Calculated properties

When W3V [Cmmm] (under biaxial strain of +0.8% in the (010) plane) is calculated with r²SCAN, the distance from W to its farthest first-shell neighbor is 3.164 Å and the strain perpendicular to the (010) plane is -0.766 %.

We ran r²SCAN on W2CdZnO8 [P2] (uniaxially strained by -1.6% along [100]) and found that its distance from W to its farthest first-shell neighbor is 2.102 Å and its average strain perpendicular to the loading direction is 0.563 %.

When HfWO5 [C2] (+1.2% biaxial strain in the (100) plane) is calculated with r²SCAN, the distance from W to its farthest first-shell neighbor is 2.127 Å and the strain perpendicular to the (100) plane is -0.554 %.

When VWNb2O8 [Cmm2] (under biaxial strain of -1.5% in the (001) plane) is calculated with r²SCAN, the distance from W to its farthest first-shell neighbor is 2.080 Å and the strain perpendicular to the (001) plane is 1.442 %.

We ran PBEsol on W2V [Fmmm] (under biaxial strain of -0.8% in the (001) plane) and found that its distance from W to its farthest first-shell neighbor is 3.152 Å and its strain perpendicular to the (001) plane is 0.737 %.

When NbWO4 [Cmmm] is calculated with PBEsol, the distance from W to its farthest first-shell neighbor is 2.036 Å.

We ran PBE on W3Mo5N8 [Cm] (+3% biaxial strain in the (001) plane) and found that its distance from W to its farthest first-shell neighbor is 2.265 Å and its strain perpendicular to the (001) plane is -2.120 %.

When MoW2O9 [Cmmm] (uniaxially strained by -0.75% along [010]) is calculated with PBEsol, the distance from W to its farthest first-shell neighbor is 1.910 Å and the average strain perpendicular to the loading direction is 0.105 %.